Computed values

Within r2SCAN+rVV10, Ge2TeS (10-17) [R3m] is found to have a surface energy σ of 0.35 J/m2. Experimentally, NbO2 (I41/a) has a band gap of 0.88 eV. α-NbO2 was studied in r2SCAN meta-GGA, where its theoretical energy gap equals 0.71 eV. Within r2SCAN+rVV10, La2Sc2O (2 1 1) [P4/mmm] is found to have a surface energy σ of 1.00 J/m2. Pt2Bi3Sb [P2_1] was studied in r2SCAN+rVV10, where its shear elastic modulus equals 42 GPa and its Young's modulus of elasticity equals 112 GPa. Within HSE06 hybrid DFT, Sr3GeO [Pnma] is found to have a theoretical direct gap E_g^dir of 0.78 eV and a theoretical band gap with SOC of 0.74 eV. Within HSE06+D3, GeW7S16 [P-6m2] is found to have a mass density of 7.55 g/cm³ and an energy above the convex hull of competing phases of 171 meV atom⁻¹. Cu2Ga2SeS3 [C2] was studied in r2SCAN meta-GGA, where its shear elastic modulus equals 37 GPa and its Young's modulus of elasticity equals 97 GPa. Ba3AlP3 [Cmce] was studied in r2SCAN meta-GGA, where its E_form equals -1.24 eV/atom. The (10-14) surface of HfTiC2 [R-3m] was studied in RPA, on RPBE's structures, where its RPA adsorption energy of CO equals -0.88 eV. Within r2SCAN+D4, Ge2Sb2S5 [P-3m1] is found to have an incompressibility of 25 GPa. Within r2SCAN meta-GGA, ZnInON (0 1 0) [Pca2_1] is found to have a VBM depth below vacuum of 5.73 eV. Within r2SCAN meta-GGA, In6MoO12 [R-3] is found to have a total (electronic + ionic) dielectric constant of 73.0. CdZn4Se5 [I-4] was studied in r2SCAN+rVV10, where its cell volume per atom equals 23.5 Å³ per atom. Ta2NbTe6 (2 0 -1) [Cm] was studied in r2SCAN+D4, where its surface energy σ equals 0.18 J/m2. Zn2GaO2N [Cmc21] was studied in HSE06 hybrid DFT, where its theoretical direct gap E_g^dir equals 2.61 eV and its mass density equals 5.79 g/cm³. LaFe10Ga3C [Fmm2] was studied in r2SCAN meta-GGA, where its mass density equals 7.39 g/cm³, its energy above the convex hull of competing phases equals 73 meV atom⁻¹, its cohesive energy (E_coh) equals 4.57 eV/atom and its total density of states (TDOS) at E_F equals 0.52 per eV per atom.